1. AlN(101̄0) fully covered with Al–NH₂ and N–H groups (one adsorbate per top-layer Al or N), band of the symmetric Si-C stretch of CH3 bonded to Si (the higher in wavenumber of 2 such; one mode per cell) at the reacting site after the step N-H* + SiMe3(NMe2) → N-SiMe3* + HNMe2, lateral cell size 0.9 nm²: GGA-PBEsol (remark: not checked against measurements; the product may have lower forms; less sure, as it couples to atoms that were held) IIR per cell (E ⊥ surface) 0.4 km/mol
2. gas-phase ligand-exchange reaction RuF₅ + GeH₄ → RuHF₄ + GeH₃F: PW6B95-D3(BJ)//ωB97X-D3(BJ) (remark: not checked against measurements) ΔH_rxn at 298 K -140.7 kJ/mol
3. Bi_Mo in free-standing monolayer 2H-MoTe₂: HSE (remark: a lower bound, as the guest's own compounds aren't counted; not checked against measurements) defect formation energy in the neutral charge state, Mo-rich limit, elemental solid Bi reference 4.03 eV, defect formation energy in the neutral charge state, Te-rich limit, elemental solid Bi reference 3.03 eV
4. Al7BN8 (Cm), K on Al's site, an ordered alloy, on the 4b site with 4 N neighbours at a mean 1.90 Å: r²SCAN (remark: this charge state isn't settled) dNN(K–N) at q = -2 2.34 angstrom, Δr(K) from the lattice site, q = -2 0.30 angstrom
5. gas-phase protolysis Ru(CH2CHCH2)2(cod) + HI → Ru(CH2CHCH2)(cod)I + CH3CHCH2, cod: 1,5-cyclooctadiene: ωB97X-D3(BJ) length of the newly formed Ru–I bond in the first product 2.67 angstrom, Mayer's bond order for the new ruthenium-iodine bond in the first-listed product 0.89, partial atomic charge (Hirshfeld) on Ru in product 1 0.41 e, newly formed H–C bond distance in product 2 1.10 angstrom, Mayer bond order (MBO) of the newly formed H–C bond in the second product 0.96
6. amorphous In-Zn-O with In:Zn = 1:5, O atom (bonded to 1 In and 3 Zn; 3.98 Å from the defect) at interstitial H (charge -1; as H on metal; nearest metals Zn at 1.6 Å, Zn at 1.8 Å, Zn at 2.2 Å, Zn at 3.3 Å and Zn at 3.3 Å): LAK on r2SCAN geometries (remark: such values missed their lab check; a learned potential made the glass; usually not the lowest form at this charge; includes a lasting rearrangement of the glass) C_Q(¹⁷O) -1.88 MHz
7. glassy Nb₂O₅, reaction Nb-O + NH3 → Nb-NH2 + H-O of one molecule with one Nb-O bond, attack on Nb bonded to 6 O, cleaving one typical 2 Å bond to O that bridges 2 Nb at 148°: transition-state theory on r2SCAN+rVV10 (remark: not checked against measurements; a learned potential made the glass; other bonds change too; the search is unsure in glasses with a metal; includes the molecule's move from another atom, where it may react more easily; the attacked bond doesn't fully break; no tunnelling or back reaction) base-10 logarithm of the unimolecular rate constant in s⁻¹ for reaction of the pre-reactive complex at 400 °C -4.4, base-10 logarithm of the unimolecular rate constant in s⁻¹ for reaction of the pre-reactive complex at 900 °C 2.8
8. cubic dysprosium(III) oxide, B at an interstitial site (Bᵢ): DD-RSH-CAM (remark: a lower state may be missing; a charge may not be stable; the host's gap may be too wide; this method missed its lab check; 4f levels left out) double acceptor level (2−/−) above Ev 6.03 eV, double acceptor level (2−/−) below Ec 0.70 eV, triple acceptor level (3−/2−) above Ev 6.46 eV, triple acceptor level (3−/2−) below Ec 0.26 eV